Task: estimate the r2SCAN with semicore states result for an In atom (bonded to 6 O at 2.14 to 2.29 Å) in amorphous InGaZnO4 of low density (4.75 g/cm³) (defect-free, quenched sample 8) (remark: such values missed their lab check, which had only other elements; a learned potential made the glass; the sign means little, as η is near 1).
Answer: C_Q (e²qQ/h) of ¹¹⁵In 150 MHz